Simulation summary

Within r2SCAN meta-GGA, polar o-ZrO2 with 6.25% of the cations replaced by Ge ((001) thin film, in-plane biaxial strain +1%, one Zr30Ge2O64 quasirandom supercell, homogeneous ferroelectric switching along the polar/spacer layer-exchange path) (remark: not checked against measurements) is found to have a ΔE between final and initial polarization states, E_final − E_initial, with dopants kept on their original sites of 0.0 meV per formula unit and a spontaneous polarization P_s (half the switched charge along c) of 35.6 μC/cm².
Within r²SCAN+rVV10, polar o-ZrO2 with 6.25% of the cations replaced by Ti ((111) thin film, in-plane biaxial strain +3%, one Zr30Ti2O64 quasirandom supercell, homogeneous ferroelectric switching along the polar/spacer layer-exchange path) (remark: not checked against measurements; the polar phase is strongly distorted) is found to have a ΔE between final and initial polarization states, E_final − E_initial, with dopants kept on their original sites of 0.0 meV per formula unit, a spontaneous polarization P_s (half the switched charge along c) of 35.2 μC/cm² and a projection of the spontaneous electric polarisation onto the film normal of 19.9 μC/cm².